DFT results

| crystal | symmetry | case | method | remark | result |
|---|---|---|---|---|---|
| GeSi2C2Sn | Imm2 | (100) surface, 4.7 Å film | PBEsol | - | electronic density of states near the Fermi level (within about 0.2 eV) 0.364 states/eV per atom |
| body-centered cubic K(111) surface | - | 21.4 Å film | PBE | - | electronic density of states near the Fermi level (within about 0.2 eV) 0.872 states/eV per atom |
| orthorhombic Ru<sub>2</sub>Rh | Cmcm, #63 | - | PBEsol | - | electronic density of states near the Fermi level (within about 0.2 eV) 0.826 states/eV per atom |
| tetragonal Pt<sub>2</sub>Si(100) surface | - | 9.9 Å film | PBEsol | doubtful | electronic density of states near the Fermi level (within about 0.2 eV) 0.443 states/eV per atom |
| C11b WSi<sub>2</sub>(001) surface | - | 11.7 Å film | r2SCAN | - | electronic density of states near the Fermi level (within about 0.2 eV) 0.342 states/eV per atom |
| CoNiSi2 | Pmc21 | (010) surface, 5.8 Å film | PBE | - | electronic density of states near the Fermi level (within about 0.2 eV) 0.779 states/eV per atom |
| 1T-PtSSe | - | - | PBEsol | doubtful | electronic density of states near the Fermi level (within about 0.2 eV) 0.159 states/eV per atom |
| tetragonal Co<sub>2</sub>NiSi<sub>6</sub>(100) surface | I4/mmm, #139 | 5.7 Å film | PBE | - | electronic density of states near the Fermi level (within about 0.2 eV) 0.524 states/eV per atom |
| trigonal Ga<sub>2</sub>NP | P3m1, #156 | - | PBEsol+D3 | - | electronic density of states near the Fermi level (within about 0.2 eV) 0.082 states/eV per atom |
| B2 MgAu | Pm-3m | (110) surface, 4.6 Å film | PBEsol | - | electronic density of states near the Fermi level (within about 0.2 eV) 0.468 states/eV per atom |
| cubic MgZr<sub>3</sub>(111) surface | Pm-3m, #221 | 10.2 Å film | PBEsol | - | electronic density of states near the Fermi level (within about 0.2 eV) 1.260 states/eV per atom |
| cubic Pd | Fm-3m, #225 | - | PBE | - | electronic density of states near the Fermi level (within about 0.2 eV) 2.245 states/eV per atom; average Fermi velocity 2.794 10⁵ m/s |